Simulation summary

tetragonal Rb4KAgTe2H2 [I4/mmm] | DFT-PBEsol | transverse wave speed cT in a polycrystalline solid 1.627 km s⁻¹ | Debye temperature from elastic constants 172.2 K
tetragonal Nb3TiCN3 [P4mm] | DFT-PBEsol | lowest optical-branch frequency at the BZ center (negative for an imaginary mode) 112.5 cm-1
rhombohedral ZnAl2S4 [R-3m] | r2SCAN+D3(BJ) | crystallographic density Dx 2.951 g/cm³ | average distance from each atom to its closest neighbor 2.249 angstrom | unit-cell parameter a 3.647 angstrom | mean bond length between the Zn site and its 6 nearest neighbours 2.479 angstrom [experiment: ZnAl2S4 (wurtzite, P63mc): density 2.63 g/cm³ (prepared at 1100 C, pycnometry)]
trigonal In5AlP6 [P3m1] | DFT-HSE06 | computed minimum direct band gap 1.735 eV | direction-averaged hole mass mh (harmonic mean) 0.263 m_0